When Li₂Zn₂AsP (P-4m2, no. 115) is calculated with DFT (PBEsol), the excess enthalpy over a mechanical mixture of F-43m LiZnP and F-43m LiZnAs is 4.717 meV per atom.
When Li₄Zn₄As₃P (P-43m, no. 215) is calculated with HSEsol (remark: doubtful: it includes the strain energy of another functional's geometry), the excess enthalpy over a mechanical mixture of F-43m LiZnP and F-43m LiZnAs is 2.335 meV per atom.